{"formula": "monoclinic VBrCl", "sg": "No. 8", "case": "0.5 GPa", "xc": "PBE+D3(BJ)", "longest distance from Cl to its first shell of neighbours [Å]": 2.474, "change in volume [%]": -2.042}
{"formula": "orthorhombic Ag5PS4Cl2", "sg": "No. 38", "xc": "PBE", "longest distance from Cl to its first shell of neighbours [Å]": 2.676}
{"formula": "monoclinic FeNiCl4", "sg": "No. 12", "case": "uniaxial strain ε = +1.6% along [010]", "xc": "rev-vdW-DF2", "longest distance from Cl to its first shell of neighbours [Å]": 2.457, "mean transverse strain [%]": -0.430}
{"formula": "monoclinic RbK5Cl6", "sg": "No. 12", "case": "biaxially strained by +1.5% in the (100) plane", "xc": "PBEsol", "longest distance from Cl to its first shell of neighbours [Å]": 3.230, "strain normal to the (100) plane [%]": -1.629}
{"formula": "orthorhombic Cs2HgGeCl6", "sg": "No. 38", "xc": "PBEsol", "longest distance from Cl to its first shell of neighbours [Å]": 2.654}
{"formula": "SrLa2P2Cl2", "sg": "Cc", "case": "-1% biaxial strain in the (001) plane", "xc": "PBEsol", "longest distance from Cl to its first shell of neighbours [Å]": 3.831, "strain normal to the (001) plane [%]": 0.786}
{"formula": "orthorhombic Ag5Cl3I2", "sg": "No. 71", "xc": "PBEsol", "longest distance from Cl to its first shell of neighbours [Å]": 2.859}
{"formula": "monoclinic SnCl4", "sg": "No. 13", "case": "biaxially strained by +0.8% in the (001) plane", "xc": "r²SCAN+D3(BJ)", "longest distance from Cl to its first shell of neighbours [Å]": 2.598, "strain normal to the (001) plane [%]": -0.355}
{"formula": "triclinic Re2O4Cl5", "sg": "No. 1", "xc": "r²SCAN+rVV10", "longest distance from Cl to its first shell of neighbours [Å]": 2.303}
{"formula": "PbBiO2Cl", "sg": "Cmcm", "case": "-3% biaxial strain in the (100) plane", "xc": "PBEsol", "longest distance from Cl to its first shell of neighbours [Å]": 3.564, "strain normal to the (100) plane [%]": 1.544}
{"formula": "VAsCl", "sg": "Amm2", "case": "-0.8% uniaxial strain along [001]", "xc": "PBE+D3(BJ)", "longest distance from Cl to its first shell of neighbours [Å]": 2.388, "mean transverse strain [%]": 0.364}
{"formula": "monoclinic NbCl4", "sg": "No. 12", "case": "0.5 GPa", "xc": "PBE+D3(BJ)", "longest distance from Cl to its first shell of neighbours [Å]": 2.528, "change in volume [%]": -2.940}